DFT results

According to r²SCAN, H interstitial in amorphous In-Zn-O (In:Zn = 2:1) (168-atom sample no. 7, Fermi level at the conduction band minimum, against ½H2) (remark: a learned potential made the glass; not checked against measurements) has a min. E$_{f}$ over sites (charge state +1) of -1.61 eV and a minimum formation energy across sites in the -1 charge state, excluding non-hydride configurations at -1 of 1.07 eV.